Q: What does GLLB-SC give for Y2CF2 [P-3m1, no. 164]?
A: The calculated GLLB-SC direct–fundamental gap difference is 0.14 eV.

Task: estimate the GLLB-SC result for rock-salt MgO.
Answer: calculated GLLB-SC direct–fundamental gap difference 0.00 eV